Simulation summary

crystal & symmetry & system & method & remark & result \\
\hline
Al2SbAs & P-4m2 & Zr on Al's site, an ordered alloy & hybrid DFT (HSE06) & this method missed its lab check on levels & emission FWHM at 300 K for hole capture in charge state 0 0.22 eV \\
ordered Mg$_{0.125}$Zn$_{0.875}$Se & F$\bar{4}$3m & interstitial iron atom, ordered alloy & DD-RSH-CAM & a lower state may be missing; this method missed its lab check on levels & emission FWHM at 300 K for hole capture in charge state +1 0.46 eV \\
ordered In$_{0.25}$Al$_{0.75}$As & P$\bar{4}$3m & chromium substituting for indium, ordered alloy & hybrid DFT (HSE06) & this method missed its lab check on levels & PL FWHM (300 K, electron capture, initial charge 0) 0.25 eV \\
ordered Mg$_{0.5}$Zn$_{0.5}$O & Pmc2$_1$ & phosphorus substituting for oxygen, ordered alloy, substitution at a 2a site surrounded by 2 magnesium and 2 zinc atoms, on average 1.98 Å away & hybrid DFT (HSE06) & not checked against measurements & emission FWHM at 300 K for hole capture in charge state -1 0.55 eV \\
Si2CN4 & Aea2 & Zr on C's site & DD-RSH-CAM & - & PL FWHM (300 K, electron capture, initial charge +1) 0.72 eV \\
quartz-type GeO$_2$ & - & interstitial silicon atom & hybrid DFT (HSE06) & a lower state may be missing; a charge may not be stable; the guest may have taken a host atom's site; this method missed its lab check on levels & PL FWHM (300 K, electron capture, initial charge +3) 0.75 eV \\
MgAl$_2$O$_4$ spinel & - & tantalum substituting for aluminum & DD-RSH-CAM & - & emission FWHM at 300 K for hole capture in charge state +1 0.83 eV \\
ordered In$_{0.75}$Al$_{0.25}$As & P$\bar{4}$3m & palladium substituting for indium, ordered alloy & DD-RSH-CAM & - & PL FWHM (300 K, electron capture, initial charge 0) 0.22 eV \\
ordered In$_{0.25}$Al$_{0.75}$P & P$\bar{4}$3m & calcium substituting for indium, ordered alloy & DD-RSH-CAM & not converged with the cell's size; a lower state may be missing; this method missed its lab check on levels & PL FWHM (300 K, electron capture, initial charge 0) 0.30 eV \\
GaAl3P4 & P-43m & Ge on P's site, an ordered alloy & DD-RSH-CAM & this method missed its lab check on levels & PL FWHM (300 K, electron capture, initial charge 0) 0.34 eV \\
ordered Mg$_{0.75}$Cd$_{0.25}$Te & P$\bar{4}$3m & indium substituting for magnesium, ordered alloy & DD-RSH-CAM & a charge may not be stable; this method missed its lab check on levels & emission FWHM at 300 K for hole capture in charge state 0 0.37 eV \\
ordered In$_{0.5}$Al$_{0.5}$P & P$\bar{4}$m2 & titanium substituting for indium & hybrid DFT (HSE06) & this method missed its lab check on levels & PL FWHM (300 K, electron capture, initial charge +1) 0.28 eV \\